First-principles data

Compound & Symmetry & Method & Result \\
\hline
Cs$_2$Na$_2$P$_2$Se$_6$ & C2/m & r2SCAN+rVV10 & average net Bader charge per Cs atom 0.79 e; average net Bader charge per Na atom 0.84 e; average net Bader charge per P atom 0.42 e; average net Bader charge per Se atom -0.69 e \\
NbMn$_3$B$_2$ & P6/mmm & r2SCAN & average net Bader charge per Nb atom 1.17 e; average net Bader charge per Mn atom 0.25 e; average net Bader charge per B atom -0.96 e \\
Ca$_3$UZr$_2$N$_6$ & C2/m & r2SCAN & average net Bader charge per Ca atom 1.41 e; average net Bader charge per U atom 2.26 e; average net Bader charge per Zr atom 2.22 e; average net Bader charge per N atom -1.82 e \\
NbCo$_4$Al$_5$ & P4/mmm & r2SCAN & average net Bader charge per Nb atom 0.04 e; average net Bader charge per Co atom -2.12 e; average net Bader charge per Al atom 1.69 e \\